[r²SCAN] Bi2Te4O11 (C2/c), (001)-oriented surface: surface energy = 0.2 J/m2
[r²SCAN] Gd2MoO6 (C2/c), (221) surface: surface energy = 0.9 J/m2
[r²SCAN] Ca5Al6O14 (Cmc21), (021)-oriented surface (remark: perhaps lowered by a distortion): surface energy = 1.4 J/m2
[r²SCAN] BaCd4Ge2 (P42/mnm), (221) surface: surface energy = 0.6 J/m2